Calculations on SrB4O6F2 in P-1 with r²SCAN yield a K/μ of 1.09, a vl of 4.63 km/s, a transverse elastic wave velocity vt of 2.97 km/s, a vm of 3.27 km/s, a Debye temperature TD of 422 K and a minimum lattice thermal conductivity κ_min of 1.1 W/(m K). Calculations on BaSrCa2Pt in P4/mmm with r²SCAN yield a number of interstitial electrons per formula unit of 0.22.